DFT results

Formula & Method & Result \\
\hline
P63/mmc Ti2AlN(0001) on R-3m Ca2AsI(0001) & r²SCAN+rVV10 & minimum interfacial distance 2.66 Å; interfacial dipole shift 0.747 eV \\
cubic Al (111) grown on orthorhombic BaCu$_{2}$Se$_{2}$ (001) & r²SCAN+rVV10 & minimum interfacial distance 2.38 Å; interfacial dipole shift -1.10 eV \\
hexagonal Nb$_{4}$AlC$_{3}$ (0001) grown on tetragonal PbTiO$_{3}$ (100) & r²SCAN+rVV10 & minimum interfacial distance 2.09 Å; interfacial dipole shift 1.02 eV \\
cubic YPd$_{3}$ (100) grown on orthorhombic CaH$_{2}$ (001) & r²SCAN+rVV10 & minimum interfacial distance 1.74 Å; interfacial dipole shift 2.40 eV \\
P-6m2 NbN(10-10) on R-3m Bi2Se3(0001) & r²SCAN+rVV10 & minimum interfacial distance 3.13 Å; interfacial dipole shift 0.0133 eV \\
P6/mmm SrPd5(10-10) on P-4m2 Si3Ge(210) [diamond structure (310)] & r²SCAN+rVV10 & minimum interfacial distance 2.28 Å; interfacial dipole shift 0.334 eV \\
Pm-3n Nb3Ge(100) on Fd-3m La2Sn2O7(100) & r²SCAN+rVV10 & minimum interfacial distance 1.94 Å \\
monoclinic NbSb$_{2}$ (001) grown on cubic YNiBi (110) & r²SCAN+rVV10 & minimum interfacial distance 2.46 Å; interfacial dipole shift 0.0507 eV \\
P6/mmm TaB2(0001) on R-3m Ba3P2O8(0001) & r²SCAN+rVV10 & minimum interfacial distance 3.44 Å; interfacial dipole shift 1.81 eV \\
cubic Al (100) grown on hexagonal ZnO (10$\bar{1}$0) & r²SCAN+rVV10 & minimum interfacial distance 1.82 Å; interfacial dipole shift -0.140 eV \\
cubic potassium hexachloroplatinate (100) covered by hexagonal tantalum diboride (10-12) & r²SCAN+rVV10 & minimum interfacial distance 2.45 Å; interfacial dipole shift 0.325 eV \\
cubic Cu (110) grown on cubic BP (110) & r²SCAN+rVV10 & minimum interfacial distance 2.09 Å; interfacial dipole shift -0.904 eV \\
cubic HfIr$_{3}$ (100) grown on monoclinic Lu$_{2}$Si$_{2}$O$_{7}$ (110) & r²SCAN+rVV10 & minimum interfacial distance 2.19 Å; interfacial dipole shift 1.35 eV \\
Fm-3m TiN(100) on Pm-3m Ca3PN(100) & r²SCAN+rVV10 & minimum interfacial distance 1.85 Å; interfacial dipole shift 0.973 eV \\
Fm-3m Pt(110) on Fm-3m Na2S(110), fit 3 & r²SCAN+rVV10 & minimum interfacial distance 2.34 Å; interfacial dipole shift 2.64 eV \\
cubic Al (111) grown on tetragonal CaCrO$_{4}$ (100) & r²SCAN+rVV10 & minimum interfacial distance 1.79 Å; interfacial dipole shift -1.21 eV \\
Pnma CoB(110) on Pa-3 MgTe2(110) & r²SCAN+rVV10 & minimum interfacial distance 2.23 Å; interfacial dipole shift 0.782 eV \\
cubic HoMg (110) grown on orthorhombic Sb$_{2}$S$_{3}$ (101), coincidence cell 2 & r²SCAN+rVV10 & minimum interfacial distance 2.46 Å; interfacial dipole shift -1.76 eV \\
cubic Cu (110) grown on monoclinic Nb$_{2}$O$_{5}$ (100) & r²SCAN+rVV10 & minimum interfacial distance 1.93 Å; interfacial dipole shift -0.335 eV \\
hexagonal Zr (0001) grown on rhombohedral Zn$_{2}$SiO$_{4}$ (12$\bar{3}$$\bar{1}$), coincidence cell 3 & r²SCAN+rVV10 & minimum interfacial distance 2.09 Å; interfacial dipole shift 0.620 eV \\
cubic LaSb (100) grown on orthorhombic SrZnO$_{2}$ (101) & r²SCAN+rVV10 & minimum interfacial distance 2.36 Å; interfacial dipole shift 1.72 eV \\
hexagonal V$_{2}$GaC (0001) grown on cubic BeS (110) & r²SCAN+rVV10 & minimum interfacial distance 2.35 Å; interfacial dipole shift 0.663 eV \\
cubic Pb (100) grown on cubic SrSe (100) & r²SCAN+rVV10 & minimum interfacial distance 3.16 Å; interfacial dipole shift 0.709 eV \\
P63/mmc Mg(10-10) on R-3m B(01-12) & r²SCAN+rVV10 & minimum interfacial distance 2.26 Å; interfacial dipole shift -1.10 eV \\
TiO$_{2}$ (112) (I4$_{1}$/amd) grown on rhombohedral Al$_{6}$Ge$_{5}$ (10$\bar{1}$1), coincidence cell 2 & r²SCAN+rVV10 & minimum interfacial distance 1.76 Å; interfacial dipole shift 0.889 eV \\
tetragonal Mo$_{2}$N (101) grown on cubic SnTe (110) & r²SCAN+rVV10 & minimum interfacial distance 2.62 Å; interfacial dipole shift -1.09 eV \\
cubic Al (111) grown on trigonal La$_{2}$O$_{2}$S (01$\bar{1}$1) & r²SCAN+rVV10 & minimum interfacial distance 1.85 Å; interfacial dipole shift 1.62 eV \\
P-3m1 SrMg2Sb2(10-11) on R3c LiTaO3(11-20) & r²SCAN+rVV10 & minimum interfacial distance 1.94 Å \\
hexagonal Cr$_{2}$AlC (0001) grown on tetragonal Cu$_{2}$CdSiTe$_{4}$ (110) & r²SCAN+rVV10 & minimum interfacial distance 2.51 Å; interfacial dipole shift 0.0708 eV \\
tetragonal BaCu$_{2}$O$_{2}$ (001) grown on cubic CoCr$_{2}$O$_{4}$ (100) & r²SCAN+rVV10 & minimum interfacial distance 1.82 Å; interfacial dipole shift -2.22 eV \\
orthorhombic Ag$_{3}$Sn (100) grown on monoclinic BaBiO$_{3}$ (001) & r²SCAN+rVV10 & minimum interfacial distance 2.00 Å; interfacial dipole shift 1.13 eV \\
Fm-3m NbN(100) on P-4m2 InGaP2(112) [zincblende (110)] & r²SCAN+rVV10 & minimum interfacial distance 2.57 Å; interfacial dipole shift -1.85 eV \\